First-principles data

hexagonal BaCuO2 in P63/mmc by r²SCAN -> elastic modulus c11 65.7 GPa, elastic modulus c12 36.5 GPa, elastic modulus c13 44.6 GPa, elastic modulus c33 112 GPa, elastic modulus c44 7.6 GPa
monoclinic As3Co4Ge in Pm by r²SCAN -> elastic modulus c44 99.5 GPa, elastic modulus c55 122 GPa, elastic modulus c66 122 GPa, elastic modulus c15 1.2 GPa, elastic modulus c25 0.1 GPa, elastic modulus c35 1.4 GPa
orthorhombic CdCl3Tl in Pnma by r2SCAN+rVV10 -> elastic modulus c44 13.3 GPa, elastic modulus c55 11.2 GPa, elastic modulus c66 19.2 GPa
triclinic C6H10N4O4 in P-1 by r2SCAN+rVV10 -> elastic modulus c24 -8.2 GPa, elastic modulus c25 -1.7 GPa, elastic modulus c26 15.3 GPa, elastic modulus c34 -5.8 GPa, elastic modulus c35 12.0 GPa, elastic modulus c36 -0.1 GPa
cubic CuPdRhZn in F-43m by r²SCAN -> elastic modulus c11 210 GPa, elastic modulus c12 173 GPa, elastic modulus c44 108 GPa
orthorhombic CaSnSr in Pnma by r²SCAN -> elastic modulus c11 53.1 GPa, elastic modulus c12 18.4 GPa, elastic modulus c13 15.2 GPa, elastic modulus c22 62.8 GPa, elastic modulus c23 26.9 GPa, elastic modulus c33 55.9 GPa
monoclinic La2O7Ti2 in C2/m by r²SCAN -> elastic modulus c11 187 GPa, elastic modulus c12 85.4 GPa, elastic modulus c13 92.4 GPa, elastic modulus c22 108 GPa, elastic modulus c23 77.6 GPa, elastic modulus c33 129 GPa
triclinic KHC4O4Cl2 in P1 by r²SCAN -> elastic modulus c11 24.5 GPa, elastic modulus c12 17.0 GPa, elastic modulus c13 18.6 GPa, elastic modulus c22 44.8 GPa, elastic modulus c23 14.4 GPa, elastic modulus c33 29.4 GPa